DFT results

YGeAsO6 (P312) was studied in r2SCAN, quasi-harmonic to first order, where its thermodynamic Gruneisen parameter γ$_{th}$ at room temperature from the r2SCAN meta-GGA equals 0.95 and its (∂P/∂T)_V at room temperature (r2SCAN) equals 2.47 MPa/K.
RhBO$_3$ (P6$_3$/m) was studied in r2SCAN, quasi-harmonic to first order, where its thermodynamic Gruneisen parameter γ$_{th}$ at room temperature from the r2SCAN meta-GGA equals 0.54 and its (∂P/∂T)_V at room temperature (r2SCAN) equals 1.32 MPa/K.
Within r2SCAN, quasi-harmonic to first order, Be$_2$GeO$_4$ (R$\bar{3}$) is found to have a thermodynamic Gruneisen parameter γ$_{th}$ at room temperature from the r2SCAN meta-GGA of 0.59, a (∂P/∂T)_V at room temperature (r2SCAN) of 1.53 MPa/K, an axial thermal expansivity along a at room temperature from r²SCAN of 2.6 ×10⁻⁶ K⁻¹, a coefficient of thermal expansion α$_b$ in the b direction at room temperature calculated with r2SCAN of 2.6 ×10⁻⁶ K⁻¹ and an axial thermal expansivity (1/c)(dc/dT) at room temperature from the r2SCAN meta-GGA of 3.8 ×10⁻⁶ K⁻¹.